{"formula": "bare Cu(111)", "case": "S atom (bonded to H and C, and to Cu of the surface) of intact adsorbed HexSH, coverage 0.67 per nm²", "xc": "r2SCAN+rVV10", "r(S-H) [Å]": 1.35, "r(S-C) [Å]": 1.84, "adsorbate–substrate bond distance d(S–Cu) [Å]": 2.31, "z coordinate relative to the highest non-hydrogen atom of the slab without adsorbate [Å]": 2.4}
{"formula": "bare GaAs(110)", "case": "S atom (in SH; bonded to H, and to Ga of the surface) of the adsorbed product of the step H2S → SH* + H* (H2S dissociates at a bond to H), coverage 0.74 per nm²", "xc": "r2SCAN+rVV10", "remark": "the product may have lower forms", "r(S-H) [Å]": 1.35, "adsorbate–substrate bond distance d(S–Ga) [Å]": 2.23, "z coordinate relative to the highest non-hydrogen atom of the slab without adsorbate [Å]": 1.7}